PdPtAs4 (palladium platinum arsenide) in P21/c, no. 14, (001) surface, d_slab = 12.0 Å by PBEsol -> surface energy 1.12 J/m2
Ga4BAs4Sb in R3m, no. 160, (11-20) surface, d_slab = 7.9 Å by r²SCAN -> calculated smallest direct gap 1.375 eV
Mn2B (manganese boride) in I4/mcm, no. 140, vanadium substitutional on manganese, substitution level 1/16 by LDA -> density of states within about 0.4 eV of the Fermi level 0.949 states/eV per atom
Au4In2Sb in R-3m, (10-11) surface, 15.6 Å film by r²SCAN -> density of states within about 0.2 eV of the Fermi level 0.378 states/eV per atom
TaNbMoP3 (tantalum niobium molybdenum phosphide) in Cm, no. 8, (010) surface, d_slab = 6.5 Å by PBEsol -> surface energy 2.67 J/m2
Zr3Pd4Sb4 (zirconium palladium antimonide) in I-42m, no. 121, neutral vacancy on the zirconium sublattice (VZr) (site 2 of 2), 33-atom supercell, referenced to the pure elements by SevenNet-0 (machine-learned potential) -> formation energy 1.81 eV
In3AlP3As in Cm, neutral In vacancy (site 2 of 2), 32-atom cell by HSE06 (remark: doubtful: the cell, or its vacuum, may be too small for this result) -> calculated widest gap near the Fermi level 1.707 eV
Au14CuGe (gold copper germanide) in Amm2, no. 38, neutral vacancy on the gold sublattice (VAu) (site 3 of 7), 32-atom supercell, referenced to the pure elements by PBEsol -> formation energy 0.58 eV
ordered Mg0.2Hg0.4Zn0.4Te in R3m, no. 160, (11-20) surface, d_slab = 8.9 Å by AM05 -> electron affinity 3.66 eV
TaNi2Al5 intermetallic in I4/mmm, no. 139, (100) surface, d_slab = 5.9 Å by HSE06 -> density of states within about 0.2 eV of the Fermi level 0.291 states/eV per atom
MgLaNiAl intermetallic in Cmc21, no. 36 by PBEsol -> calculated band gap 0.00 eV
HfCoSi (hafnium cobalt silicide) in Pnma, no. 62 by LDA -> density of states within about 0.4 eV of the Fermi level 0.686 states/eV per atom
VB2 (vanadium boride) in P-3m1, no. 164 by LDA -> density of states within about 0.4 eV of the Fermi level 0.411 states/eV per atom
W3MoGeSi7 in Imm2, neutral W vacancy (next to 2 Ge and 8 Si), 36-atom cell, from the pure elements by AM05 (remark: doubtful: it includes the strain energy of another functional's geometry) -> formation energy 3.09 eV
ordered Hg0.5Zn0.5Se0.75Te0.25 in P-4m2, no. 115, neutral selenium self-interstitial (Se_{i}), 32-atom supercell, referenced to the pure elements by r²SCAN (remark: doubtful: the cell, or its vacuum, may be too small for this result) -> formation energy 1.21 eV
W5Mo intermetallic in P4/mmm, no. 123 by PBEsol -> density of states within about 0.2 eV of the Fermi level 0.508 states/eV per atom